DFT results

Compound	Symmetry	Case	Theory	Remark	Result	experiment
cubic GaReBe4	F-43m	Cd-on-Ga substitution (Cd_{Ga}), 1 in 4	WC	-	average DOS within approximately ±0.4 eV of the Fermi level 0.460 states/eV per atom	-
Ni2TlSe2	I4/mmm	(101) surface, 11.0 Å film	PBEsol	-	workfunction 4.86 eV	-
α-TiNI	Pmmn	two-dimensional structure, 2 layers	PBE+D3(BJ)	-	average distance from each atom to its closest neighbor 2.274 Å; out-of-plane distance between the outermost atoms 14.68 Å; average interlayer distance d 8.899 Å	-
rhombohedral Al2O3	R3m	(11-20) slab, 6.0 Å film	PBE	-	ionisation energy 6.56 eV	-
orthorhombic MnP	Pnma	(001) slab, 8.8 Å film	PBE	-	average DOS within approximately ±0.2 eV of the Fermi level 0.610 states/eV per atom; spin polarization near the Fermi level -38.42 %; maximum site-projected spin moment 2.320 μ_B	-
monoclinic WSSe	Cm	two-dimensional structure, 1 layer	PBE+D3(BJ)	-	average distance from each atom to its closest neighbor 2.450 Å; out-of-plane distance between the outermost atoms 3.408 Å; lattice parameter a 3.220 Å; b lattice parameter 5.569 Å	-
monoclinic ZnAgCa	C2/m	(001) slab, 10.6 Å film	PBEsol	-	specific surface energy 0.71 J/m^2	-
monoclinic Sn2STe	Cm	(010) slab, 8.5 Å film	r2SCAN	-	ionisation energy 4.64 eV	-
orthorhombic Al4CoLa	Pmma	-	PBE	-	average DOS within approximately ±0.4 eV of the Fermi level 0.291 states/eV per atom	-
orthorhombic AlMo3	Immm	(010) slab, 4.4 Å film	revPBE	-	average DOS within approximately ±0.2 eV of the Fermi level 1.151 states/eV per atom	-
monoclinic MoWTa2P4	Cm	As-on-P substitution (As_{P}) (next to 2 Mo and 4 Ta), 8.33% As	PBE	-	average DOS within approximately ±0.4 eV of the Fermi level 0.411 states/eV per atom	-
cubic PdTe2	Pa-3	neutral Te vacancy (V_{Te}), 24-atom cell, Te-rich	rev-vdW-DF2	doubtful	formation energy 1.74 eV	-
MnP-type PdSi	-	Sb-on-Si substitution (Sb_{Si}), 1 in 16	r2SCAN	doubtful: it includes the strain energy of another functional's geometry	ΔE_sub 0.99 eV	-
trigonal Pb2AlCo2	P-3m1	(10-10) slab, 6.9 Å film	LDA	-	average distance from each atom to its closest neighbor 2.430 Å; extent of the slab's atomic coordinates along the surface normal 5.665 Å; minimum atomic pair distance r_min 2.288 Å	-
rhombohedral Al4NiIr2Ru	R-3m	-	PET-OMat-S (machine-learned potential)	-	GH 87.48 GPa; isotropic Young's modulus in the Voigt–Reuss–Hill (VRH) scheme 229.2 GPa; elastic stiffness constant C11 341.3 GPa; elastic stiffness constant C12 141.0 GPa; elastic stiffness constant C13 120.6 GPa; elastic stiffness constant C33 363.7 GPa	-
melilite-type La2Si3N4O3	-	(100) slab, 7.8 Å film	PBEsol	-	specific surface energy 2.23 J/m^2	-
orthorhombic HfBaTe3	Pnma	(100) slab, 4.0 Å film	PBEsol	-	average distance from each atom to its closest neighbor 2.894 Å; extent of the slab's atomic coordinates along the surface normal 2.694 Å; minimum atomic pair distance r_min 2.723 Å	-
tetragonal MoW2	I4/mmm	(001) slab, 14.2 Å film	optB88-vdW	-	workfunction 4.41 eV	-
Cd2SeTe	P3m1	(11-20) surface, 8.8 Å film	LDA	-	specific surface energy 0.32 J/m^2	-
C49 TiSi2	Cmcm	(001) slab, 8.8 Å film	LDA	-	workfunction 4.73 eV	TiSi2 (Fddd): work function 3.95 eV
GeP	-	neutral Ge vacancy (V_{Ge}) (site 2 of 3) in a sheet, 36-atom cell	HSEsol	doubtful: the step to a band edge, which was taken from another method's bands, may not hold here	CBM depth below vacuum 5.42 eV	-
rhombohedral Zn3HgCdS5	R3m	-	PBEsol	-	lattice parameter a 3.909 Å; c 48.68 Å; density 5.178 g/cc; average distance from each atom to its closest neighbor 2.373 Å; minimum atomic pair distance r_min 2.307 Å	-
InSb7	Im-3m	-	PBE	-	average DOS within approximately ±0.4 eV of the Fermi level 0.595 states/eV per atom; highest Γ-point phonon frequency of the simulation cell 90.12 cm⁻¹	-
tetragonal Hf2Zr2CN3	I4/mmm	-	PBEsol	-	density 10.44 g/cc; average distance from each atom to its closest neighbor 2.265 Å; lattice parameter a 4.550 Å; c 9.117 Å; average distance from N to its 6 nearest neighbors 2.280 Å; average distance from C to its 6 nearest neighbors 2.266 Å	-
HfTi3Si2Ge2	Pm	-	rev-vdW-DF2	doubtful: the average over energy may be far from the value at the Fermi level itself, and can even change the other way	average DOS within approximately ±0.4 eV of the Fermi level 0.479 states/eV per atom	-
SiO2	Cc	(010) surface, 8.7 Å film	LDA	doubtful: it includes the strain energy of another functional's geometry	specific surface energy 1.96 J/m^2	SiO2 (amorphous): mean surface energy 0.26 J/m² (siloxane (Si-O-Si) surface)
wurtzite CuCl	P63mc	(10-10) surface, 13.2 Å film	PBE	-	average distance from each atom to its closest neighbor 2.294 Å; extent of the slab's atomic coordinates along the surface normal 11.28 Å; minimum atomic pair distance r_min 2.269 Å	-
monoclinic HfO2	P21/c	neutral O vacancy (4-fold site), 24-atom cell, O-rich	r2SCAN	doubtful: it includes the strain energy of another functional's geometry	formation energy 6.98 eV	-
Ga2AlP2As	P3m1	(11-20) surface, 5.9 Å film	r2SCAN	-	calculated minimum direct band gap 0.771 eV	-
Co2Fe	-	slab cut parallel to the (0001) plane, about 12 Å thick ({111} on the underlying cubic axes)	RPBE	-	average DOS within approximately ±0.2 eV of the Fermi level 1.240 states/eV per atom; spin polarization near the Fermi level -72.68 %; maximum site-projected spin moment 2.521 μ_B	-
orthorhombic Co2Hf3Ge3	Cmcm	-	r2SCAN	-	average DOS within approximately ±0.4 eV of the Fermi level 0.629 states/eV per atom	-
trigonal Na7BaCs4	P-3m1	-	MS2	doubtful: it includes the strain energy of another functional's geometry	enthalpy of formation 0.06 eV/atom	-